## tetragonal Ir2TaYSb2 (I-42d, #122)
r2SCAN results
mass per unit volume: 11.61 g/cm³
signed distance to the hull of all other phases (positive above): 7 meV atom⁻¹
E_coh per atom: 6.12 eV/atom

## triclinic AlGaIn2SiTe4 (P1, #1)
r2SCAN+rVV10 results
G-modulus: 21 GPa
Young's modulus: 52 GPa

## rhombohedral Ni3CoGdCa (R3m, #160)
phonons alone in PBEsol, with the spins held in order, at 300 K results
intrinsic (phonon-limited) resistivity ρ at 300 K: 40.62 micro-ohm cm
electron mean free path due to electron-phonon scattering at 300 K: 3.9 nm

## monoclinic Cd2HgMg3Sb12 (C2, #5), temperature: 600, bands: hse06, carriers: holes, doping: 19
perturbation theory (r2SCAN) results
high-frequency dielectric constant used as input to AMSET: 16.2